Calculated properties

Compound	Space group	Case	Theory	Remark	Result
TiN	Fm-3m	in compression along [110], other stresses relaxed	DFT (r2SCAN)	past the first instability in r2SCAN	effective elastic modulus of the slowest sound wave at a compressive strain of 20% 31.8 GPa; effective elastic modulus of the slowest sound wave at a compressive strain of 22% -17.6 GPa
Cu	Fm-3m, cubic	in shear on (001) along [110], other stresses relaxed	DFT (r2SCAN)	-	lowest Christoffel eigenvalue ρv² over all propagation directions at 10.5% shear strain 6.9 GPa; lowest Christoffel eigenvalue ρv² over all propagation directions at 14% shear strain -1.5 GPa
Ni-Al compound NiAl	Pm-3m, cubic	under a constant hydrostatic pressure of 4 GPa, in tension along [111], other stresses relaxed, stress and strain counted from the hydrostatic state	DFT (r2SCAN)	past the first instability in r2SCAN	minimum eigenvalue of the acoustic tensor at 15% tensile strain 14.2 GPa; minimum eigenvalue of the acoustic tensor at 17.5% tensile strain 9.6 GPa; minimum eigenvalue of the acoustic tensor at 20% tensile strain 5.1 GPa
InP (indium phosphide)	F-43m, cubic	in shear on (111) along [11-2], other stresses relaxed	DFT (r2SCAN)	-	lowest Christoffel eigenvalue ρv² over all propagation directions at 31.5% shear strain 5.6 GPa
TaN (tantalum nitride)	P-6m2, hexagonal	WC-type structure, in uniaxial strain normal to (0001), lateral lattice held	DFT (r2SCAN)	past the first instability in r2SCAN	minimum eigenvalue of the acoustic tensor at 15% tensile strain 65.7 GPa; minimum eigenvalue of the acoustic tensor at 18% tensile strain 36.3 GPa; minimum eigenvalue of the acoustic tensor at 27% tensile strain -35.0 GPa
TaC (tantalum carbide)	Fm-3m, cubic	in tension along [100], other stresses relaxed	DFT (r2SCAN)	past the first instability in r2SCAN	minimum eigenvalue of the acoustic tensor at 7.5% tensile strain 133.4 GPa; minimum eigenvalue of the acoustic tensor at 12.5% tensile strain 47.4 GPa
Co	P63/mmc, hexagonal	in compression along [0001], other stresses relaxed	DFT-PBEsol	-	effective elastic modulus of the slowest sound wave at a compressive strain of 14% 21.0 GPa
Rh	Fm-3m, cubic	in biaxial tension in (110), equal strains in the plane, free along its normal	DFT (r2SCAN)	run without spin, though a magnetic state lies lower at the highest stress	smallest elastic wave modulus when biaxially strained by 8% 56.9 GPa